amorphous InGaZnO4 of low density (5.24 g/cm³), O atom (bonded to 1 In, 1 Ga and 1 Zn; 2.89 Å from the defect) at interstitial H (charge -1; as H on metal; nearest metals Ga at 1.6 Å, Ga at 1.8 Å, Ga at 2.6 Å, Zn at 2.7 Å and Zn at 3.4 Å) by HSE06 on r²SCAN geometries (remark: such values missed their lab check; a learned potential made the glass; usually not the lowest form at this charge) -> ¹⁷O C_Q 5.54 MHz
amorphous 2:2:1 indium-gallium-zinc oxide, O atom (bonded to 1 In and 2 Ga; 2.94 Å from the defect) at interstitial H (charge +1; as a hydroxyl; nearest metals Zn at 2.4 Å, Zn at 2.6 Å, In at 2.7 Å, In at 2.7 Å and In at 2.8 Å) by LAK on r²SCAN geometries (remark: such values missed their lab check; a learned potential made the glass) -> ¹⁷O C_Q 4.73 MHz
amorphous In-Ga-Zn oxide (In:Ga:Zn = 10:1:1), O atom (neighbours In at 2.12 Å (which has 5 O), In at 2.18 Å (6 O), In at 2.26 Å (6 O); 2.78 Å from the defect) at interstitial H (charge -1; as H on metal; nearest metals In at 1.9 Å, In at 2.3 Å, In at 2.9 Å, Ga at 3.1 Å and Ga at 3.4 Å) by LAK on r²SCAN geometries (remark: such values missed their lab check; a learned potential made the glass; usually not the lowest form at this charge) -> ¹⁷O C_Q 3.25 MHz, electric field gradient asymmetry parameter 0.58
amorphous In-Ga-Zn oxide (In:Ga:Zn = 1:3:2), O atom (bonded to 2 Ga and 2 Zn; 3.18 Å from the defect) at interstitial H (charge -1; as H on metal; nearest metals Zn at 1.6 Å, Ga at 1.8 Å, Zn at 2.8 Å, Zn at 2.9 Å and Ga at 2.9 Å) by HSE06 on r²SCAN geometries (remark: such values missed their lab check; a learned potential made the glass; usually not the lowest form at this charge) -> ¹⁷O C_Q -2.40 MHz
amorphous 5:1:6 indium-gallium-zinc oxide, O atom (bonded to 1 In and 3 Zn; 3.35 Å from the defect) at an O vacancy (charge +2; the missing O was bonded to 2 In and 1 Ga; nearest metals In at 2.2 Å, Ga at 2.5 Å, Zn at 3.2 Å, Zn at 3.3 Å and In at 3.3 Å) by HSE06 on r²SCAN geometries (remark: such values missed their lab check; a learned potential made the glass; includes a lasting rearrangement of the glass) -> ¹⁷O C_Q 3.82 MHz